DFT results

GaN(0001) surface precovered with 3/4 ML NH2 and 1/4 ML NH3 atop Ga, with 3.8 HF per nm² then adsorbed, removal of one surface atom as NH3(g), 1.05 nm^2 surface supercell; RPBE//r²SCAN+rVV10 (remark: not checked against measurements; an upper bound; the polar slab has an unscreened field); energy of removal at the most favourable site found, using surface ligands where any are needed 0.01 eV
Ge(110), with one H on each top Ge atom, after adsorbing 2.9 HCl per nm², removal of one surface atom as GeHCl2(g), 1.36 nm² cell; rev-vdW-DF2//r²SCAN+rVV10 (remark: not checked against measurements; a rebuilt layer, which a real surface needn't reach; an upper bound); energy of removal at the most favourable site found, using surface ligands where any are needed 2.74 eV
Si0.5Ge0.5(100) with the buckled-dimer p(2×2) reconstruction, originally bare, with an adsorbed Br density of 13.1 atoms nm⁻², removal of one surface atom as SiBr4(g), 1.23 nm^2 surface supercell; r²SCAN+rVV10 (remark: not checked against measurements; a rebuilt layer, which a real surface needn't reach; an upper bound; one random arrangement of the alloy); energy of removal at the most favourable site found, using surface ligands where any are needed 0.53 eV
O-covered 4H-SiC(11-20) (bare starting surface, 29.8 O nm⁻²), removal of one surface atom as Si(g), 1.07 nm^2 surface supercell; HSE06//r²SCAN+rVV10 (remark: not checked against measurements; a rebuilt layer, which a real surface needn't reach; an upper bound); energy of removal at the most favourable site found, using surface ligands where any are needed 12.20 eV
Br-covered Si(111) at 3.9 Br atoms/nm², starting from the clean (2×2) reconstruction with adatoms and rest atoms, removal of one surface atom as SiBr(g), 1.53 nm^2 surface supercell; r²SCAN+rVV10 (remark: not checked against measurements; an upper bound); energy of removal at the most favourable site found, using surface ligands where any are needed 4.40 eV